DFT results

Formula & Theory & Remark & TS C···H distance (bond cleavage) [angstrom] & d(H–O) at the transition state for the incipient bond [angstrom] & TS imaginary mode frequency with a frozen slab (absolute value) [cm^-1] & net QTAIM charge on the adsorbate in the transition state [e] & Zero-point vibrational energy correction to the forward reaction barrier [eV] \\
\hline
reaction CH₂CO* + O* → CHCO* + OH* on the Ru(101̄5) surface & rev-vdW-DF2 & a lower path, on which other bonds change too, may exist & 1.37 & 1.25 & 1428 & -1.32 & -0.15 \\